silicon (No. 227), ordered alloy with B substituting for 1 of 32 Si atoms, neutral Si31B cell of symmetry I-43m, in tension along [111], other stresses relaxed; HSE06 on r2SCAN geometries (remark: on a coarse k-mesh that may miss the band edges); E_LUMO − E_HOMO at the r²SCAN σ_max (0 in case of carrier doping by the impurity): 0.00 eV